With HSE06, we obtain for M'-holmium tantalate (remark: 4f levels left out) a computed band gap of 5.70 eV.